Computed values

1. Ga<sub>2</sub>WHf<sub>2</sub> [P4/mbm]: DFT (LDA) (remark: doubtful: it includes the strain energy of another functional's geometry) formation enthalpy -0.40 eV/atom
2. CaV2O5 [Pmmn], Ir substituting for V, 1 in 8: mBEEF total magnetic moment per cell 0.001 μ_B, maximum site-projected spin moment 1.098 μ_B
3. Cs2Li4AsSb [Pmm2], Zn substituting for Li (next to 1 As, 3 Li and 2 Sb), 1 in 16: DFT (r2SCAN) cell length a 4.632 Å, unit-cell edge length b 7.311 Å, length of lattice vector c 6.980 Å, doped-site bond distance d<sub>avg</sub>, averaged over the 6 nearest neighbours 2.807 Å, per-atom volume change ΔV/V<sub>0</sub> 0.097 %
4. FeCoNi2 [P4/mmm], neutral Co vacancy, 32-atom cell: DFT (r2SCAN) electronic density of states near the Fermi level (within about 0.4 eV) 0.613 states/eV per atom, DOS spin polarization near E<sub>F</sub> -55.33 %, total magnetic moment per cell 45.48 μ_B, maximum site-projected spin moment 3.037 μ_B
5. BaAu2GaGe [Cmme], In substituting for Ga, 1 in 6: DFT (r2SCAN) substitution energy E<sub>sub</sub> 0.00 eV
6. Ni<sub>2</sub>CoB(110) surface [Cmcm], 12.9 Å film: hybrid DFT (HSE06) calculated energy gap 0.00 eV
7. Ba2BiNbO6 [R3], neutral Ba interstitial, 30-atom cell, from the pure elements: hybrid DFT (HSE06) (remark: doubtful: it includes the strain energy of another functional's geometry) energy of formation 1.90 eV
8. Ga<sub>2</sub>ZnY<sub>3</sub> [P-3m1], neutral yttrium antisite on the zinc site (YZn), 36-atom cell: DFT (r2SCAN) avg. 1NN radial relaxation around the defect (+ outward, − inward) 0.180 Å, largest displacement of a host atom 0.234 Å